Calculated properties

Formula & Symmetry & Case & Theory & ΔE (magnetically ordered → spin-disordered) [meV per spin] & Local magnetic moment size in the magnetically disordered state relative to the ordered state [%] & P(spin-disordered) − P(spin-ordered) [GPa] \\
\hline
Fe8Al2Si & C2/m & transition: Curie & DFT-r2SCAN & 230 & 93 & -1.2 \\
triclinic Fe4O9Ti2 & No. 1 & transition: Curie & r2SCAN+U & 79 & 101 & 0.9 \\